zinc-blende InP [F-43m], Cd on In's site next to Cd on In's site, charge -1, spin 1/2, about C2v symmetry, nucleus: Cd with 4 P at 2.54 to 2.60 Å, part of the defect, 2.6 Å from the atom with the most spin, mean of 2 alike | hybrid DFT (HSE06) (remark: probably depends on the cell's size; the isotropic part lacks core polarization) | ¹¹¹Cd isotropic hyperfine coupling constant 152 MHz | ¹¹¹Cd dipolar hyperfine constant A_dip (A∥ = A_iso + 2A_dip) -21.0 MHz
bixbyite In₂O₃ [Ia-3], point defect Cd_In, charge +1, spin 1, on the In site with 6 O at a mean 2.19 Å, about C2 symmetry, nucleus: Cd with 6 O at 2.15 to 2.36 Å, part of the defect, 2.34 Å from the atom with the most spin | PBEsol on HSE06 geometries (remark: a lower, rearranged state exists; the isotropic part lacks core polarization) | ¹¹¹Cd isotropic hyperfine coupling constant 201 MHz | ¹¹¹Cd dipolar hyperfine constant A_dip (A∥ = A_iso + 2A_dip) 9.62 MHz
monoclinic HfO₂, point defect Cd_Hf, charge -1, spin 1/2, about C1 symmetry, nucleus: Cd with 7 O at 2.15 to 2.46 Å, part of the defect, 2.46 Å from the atom with the most spin | DD-PBE0 on HSE06 geometries (remark: this charge is never the stable one; the isotropic part lacks core polarization) | ¹¹¹Cd isotropic hyperfine coupling constant 140 MHz | ¹¹¹Cd dipolar hyperfine constant A_dip (A∥ = A_iso + 2A_dip) -12.5 MHz
cassiterite (SnO₂), point defect Cd_Sn, charge 0, spin 1, about D2h symmetry, nucleus: Cd with 6 O at 2.12 to 2.15 Å, part of the defect, 2.15 Å from the atom with the most spin | DD-PBE0 on HSE06 geometries (remark: the isotropic part lacks core polarization) | ¹¹¹Cd isotropic hyperfine coupling constant 464 MHz | ¹¹¹Cd dipolar hyperfine constant A_dip (A∥ = A_iso + 2A_dip) 7.31 MHz